Simulation summary

## triclinic Nb2O9Sr4 (P1, no. 1)
r2SCAN results
distance to the next valence band: 0.05 eV

## MgCdO2 (I-42d)
r2SCAN results
distance to the next valence band: 0.09 eV

## RaSr2MgSi2O8 (P-3m1)
r2SCAN results
distance to the next valence band: 0.12 eV

## Li3Pm3ZrSe8 (R-3m)
r2SCAN+rVV10 results
distance to the next valence band: 0.10 eV

## LiSiBO4 (I-4)
r2SCAN results
distance to the next valence band: 0.00 eV

## triclinic C9H9F3N4O4 (P-1, no. 2)
r2SCAN+rVV10 results
distance to the next valence band: 0.06 eV

## trigonal Al2Mg2S5 (P-3m1, no. 164)
r2SCAN+rVV10 results
distance to the next valence band: 0.00 eV

## orthorhombic NaO6Se2Y (Pna21, no. 33)
r2SCAN results
distance to the next valence band: 0.00 eV

## monoclinic BaCuTe3Y (P21/m, no. 11)
r2SCAN+rVV10 results
distance to the next valence band: 0.10 eV

## monoclinic S2SnSr (P21/c, no. 14)
r2SCAN+rVV10 results
distance to the next valence band: 0.16 eV

## C16H11N3O2 (P-1)
r2SCAN+rVV10 results
distance to the next valence band: 0.03 eV

## K2TlRhF6 (Fm-3m)
r2SCAN results
distance to the next valence band: 0.00 eV

## In4SiS4 (Cc)
r2SCAN+rVV10 results
distance to the next valence band: 0.49 eV

## tetragonal GaPSe4 (I-4, no. 82)
r2SCAN+rVV10 results
distance to the next valence band: 0.35 eV

## monoclinic trirubidium hydrogen diselenate (Rb3HSe2O8) (C2/c, no. 15)
r2SCAN results
distance to the next valence band: 0.00 eV

## triclinic C19H15NO4 (P-1, no. 2)
r2SCAN+rVV10 results
distance to the next valence band: 0.01 eV